1. La₂Ir₃Si in No. 166: DFT (r2SCAN) average Bader charge of La 1.41 e, average Bader charge of Ir -1.06 e, average Bader charge of Si 0.35 e
2. VP₂O₆ in No. 15: r²SCAN+U average Bader charge of V 1.61 e, average Bader charge of P 3.89 e, average Bader charge of O -1.57 e
3. C10H6Cu2N4 in C2/c: r²SCAN+rVV10 average Bader charge of Cu 0.73 e, average Bader charge of C 0.26 e, average Bader charge of N -1.16 e, average Bader charge of H 0.10 e
4. copper germanate in No. 14: DFT (r2SCAN) average Bader charge of Cu 1.23 e, average Bader charge of Ge 2.50 e, average Bader charge of O -1.25 e
5. Ca₂Cu₃O₅ in No. 65: DFT (r2SCAN) average Bader charge of Ca 1.58 e, average Bader charge of Cu 1.04 e, average Bader charge of O -1.26 e
6. Sr₃Co₂CmO₈ in No. 8: r²SCAN+U average Bader charge of Sr 1.59 e, average Bader charge of Co 1.59 e, ⟨q_Bader⟩(Cm) 2.09 e, average Bader charge of O -1.25 e
7. Ga₂GeTe₄ in No. 121: r²SCAN+rVV10 average Bader charge of Ga 0.69 e, average Bader charge of Ge 0.41 e, average Bader charge of Te -0.45 e
8. TiTcBe₄ in No. 216: DFT (r2SCAN) average Bader charge of Ti 1.34 e, average Bader charge of Tc -2.39 e
9. LaFeZr₂N₄ in No. 63: DFT (r2SCAN) average Bader charge of La 1.79 e, average Bader charge of Fe 0.88 e, average Bader charge of Zr 2.18 e, average Bader charge of N -1.76 e
10. CeNiGa₆ in No. 123: DFT (r2SCAN) average Bader charge of Ce 1.41 e, average Bader charge of Ni -0.58 e, average Bader charge of Ga -0.14 e
11. YPtF₇ in No. 14: DFT (r2SCAN) average Bader charge of Y 2.45 e, average Bader charge of Pt 2.11 e, average Bader charge of F -0.65 e
12. Y₂CO in No. 15: DFT (r2SCAN) average Bader charge of Y 1.89 e, average Bader charge of C -2.26 e, average Bader charge of O -1.53 e
13. HfTiMoAu in No. 99: DFT (r2SCAN) average Bader charge of Hf 1.32 e, average Bader charge of Ti 1.24 e, average Bader charge of Mo -1.07 e, average Bader charge of Au -1.48 e
14. Rb₂C₆O₄Br₂·2H₂O in No. 14: r²SCAN+rVV10 average Bader charge of Rb 0.89 e, average Bader charge of H 0.61 e, average Bader charge of C 0.57 e, average Bader charge of O -1.25 e, average Bader charge of Br -0.10 e
15. La2IrPt3Sb4 in P-4m2: DFT (r2SCAN) average Bader charge of La 1.64 e, average Bader charge of Ir -1.07 e, average Bader charge of Pt -1.16 e, average Bader charge of Sb 0.32 e
16. Zr3N in R-3c: DFT (r2SCAN) average Bader charge of Zr 0.66 e, average Bader charge of N -1.99 e